Calculated properties

1. pristine AlN(10-10), surface Al atom (bonded to 3 N, and to Cl of the adsorbate; 0.1 Å above the adsorbate-free surface's top heavy atom) beside reacted SiMe3Cl (split into C3H9Si (on Al and N) and Cl (on Al)), adsorbate coverage of 1.08 per nm²: HSE06 ΔSCF on r2SCAN+rVV10 geometries (remark: its lab check passed, but had no case like this; its calibration, in a metal, may not carry over; other products may be lower) Al 2p3/2 BE (vs. E_vac of the adsorbate-free surface, one-point calibration to experiment) 78.49 eV
2. bare α-Al2O3(0001), surface Al atom (bonded to 3 O, and to F of the adsorbate; 0.4 Å above the adsorbate-free surface's top heavy atom) beside intact adsorbed SiF4, coverage 0.73 per nm²: r2SCAN ΔSCF on r2SCAN+rVV10 geometries (remark: its lab check passed, but had no case like this; partly dissociated, with a bond stretched by over 18%; its calibration, in a metal, may not carry over; a bond of the surface opens) Al 2p3/2 BE (vs. E_vac of the adsorbate-free surface, one-point calibration to experiment) 79.48 eV
3. pristine NiAl(110), surface Al atom (bonded to 6 Ni and 4 Al, and to I of the adsorbate; level with the adsorbate-free surface's top heavy atom; one of 2 alike) beside reacted TiI4 (split into I3Ti (on Ni) and I (on Al and Ni)), adsorbate coverage of 1.08 per nm²: PBEsol ΔSCF on r2SCAN+rVV10 geometries (remark: its lab check passed, but had no case like this; its calibration, in a metal, may not carry over; other products may be lower) Al 2p3/2 core-electron binding energy (CEBE) from E_F on a scale anchored to one measured line 72.69 eV
4. bare Al(111), surface Al atom (bonded to 7 Al, and to O and Mo of the adsorbate; 0.1 Å below the adsorbate-free surface's top heavy atom; one of 2 alike) beside reacted MoO2Cl2 (split into ClMo (on Al), 2 × O (on Al) and Cl (on Al)), coverage 0.91 per nm²: RPBE ΔSCF on r2SCAN+rVV10 geometries (remark: its lab check passed, but had no case like this; other products may be lower) Al 2p3/2 core-electron binding energy (CEBE) from E_F on a scale anchored to one measured line 72.61 eV, XPS chemical shift of Al 2p3/2 from the substrate component -0.03 eV
5. pristine RuAl(110), surface Al atom (bonded to 6 Ru and 4 Al, and to Cl and Nb of the adsorbate; level with the adsorbate-free surface's top heavy atom) beside reacted NbCl5 (split into Cl3Nb (on Al and Ru) and 2 × Cl (on Al and Ru)), adsorbate coverage of 1.00 per nm²: PBEsol ΔSCF on r2SCAN+rVV10 geometries (remark: its lab check passed, but had no case like this; its calibration, in a metal, may not carry over; other products may be lower) Al 2p3/2 core-electron binding energy (CEBE) from E_F on a scale anchored to one measured line 72.47 eV
6. pristine Cu(111), Al atom (in C3H11AlN; bonded to 2 H and N, and to 3 Cu of the surface) of reacted AlH3(NMe3) (split into C3H11AlN (on Cu) and H (on Cu)), adsorbate coverage of 1.14 per nm²: RPBE ΔSCF on r2SCAN+rVV10 geometries (remark: its lab check passed, but had no case like this; its calibration, in a metal, may not carry over; other products may be lower) Al 2p3/2 core-electron binding energy (CEBE) from E_F on a scale anchored to one measured line 73.02 eV
7. bare β-Si3N4(0001), Al atom (bonded to 3 Cl, and to N of the surface) of intact adsorbed AlCl3, coverage 0.67 per nm²: r2SCAN ΔSCF on r2SCAN+rVV10 geometries (remark: its lab check passed, but had no case like this; the surface is metastable, as it has a lower form; its calibration, in a metal, may not carry over; at best metastable, as a reacted form is lower) Al 2p3/2 BE (vs. E_vac of the adsorbate-free surface, one-point calibration to experiment) 81.33 eV
8. adsorbate-free Si(100) with buckled Si-Si dimers in a p(2×2) arrangement, Al atom (bonded to 3 N, and to Si of the surface) of intact adsorbed Al(NMe2)3, adsorbate coverage of 0.85 per nm²: PBEsol ΔSCF on r2SCAN+rVV10 geometries (remark: its lab check passed, but had no case like this; its calibration, in a metal, may not carry over) Al 2p3/2 BE (vs. E_vac of the adsorbate-free surface, one-point calibration to experiment) 78.85 eV